As measured, Cu6PbO8 (Fm-3m) has a density of 6.1 g/cm³ (murdochite, calculated from unit cell, X-ray). r²SCAN gives murdochite (Cu₆PbO₈) a theoretical density of 6.04 g/cc, an energy above the convex hull of competing phases of 13 meV per atom and a cohesive energy (E_coh) of 4.06 eV atom⁻¹.

r2SCAN+U gives UFe₂O₆ in P3̄1m a site magnetic moment (max.) of 3.98 Bohr magnetons, a saturation magnetization of 0.00 T and an energy advantage of parallel spin alignment over the best alternative arrangement of -11 meV per magnetic atom.

r2SCAN+rVV10 predicts that Y₂MnBBi in C2/m has a theoretical density of 7.12 g/cc, an energy above the convex hull of competing phases of 116 meV per atom, a cohesive energy (E_coh) of 4.78 eV atom⁻¹ and a Fermi-level density of states of 0.46 per eV per atom.

r2SCAN+rVV10 predicts that Ti5Te6 in C2/m has a theoretical density of 6.27 g/cc, an energy above the convex hull of competing phases of 24 meV per atom, a cohesive energy (E_coh) of 4.44 eV atom⁻¹ and a Fermi-level density of states of 0.60 per eV per atom.